## α-cristobalite SiO2 (101) with silanol number αOH = 4.9 nm⁻² (single silanols), O atom (in AlClHO; bonded to H and Al; accepting an H bond from O) of the adsorbed product of the step O-AlCl2* + H2O → O-AlCl(OH)* + HCl (earlier: AlCl3 monomer binds at O-H and loses Cl as HCl), at a coverage of 0.61/nm²
r2SCAN+rVV10 results
remark: the product may have lower forms
bond length d(O-H): 0.96 Å
bond length d(O-Al): 1.72 Å
length of the hydrogen bond accepted from oxygen, measured between H and the acceptor: 1.69 Å
height above the topmost non-hydrogen atom of the adsorbate-free surface: 1.3 Å

## hydroxylated α-Al2O3(0001) (15.3 bridging OH/nm²), surface O atom (bonded to H and 2 Al, and to Hf of the adsorbate; donating an H bond to O; level with the adsorbate-free surface's top heavy atom) beside the adsorbed product of the step O-H* + O-HfCl3* → (O)2HfCl2* + HCl (earlier: HfCl4 binds at O-H and loses Cl as HCl), at a coverage of 0.73/nm²
r2SCAN+rVV10 results
remark: the product may have lower forms
bond length d(O-H): 0.97 Å
minimum O–Al bond length: 1.82 Å
maximum bond distance r_max(O–Al): 1.92 Å
O–Hf bond length to the adsorbate: 2.59 Å
length of the hydrogen bond donated to oxygen, measured between H and the acceptor: 2.30 Å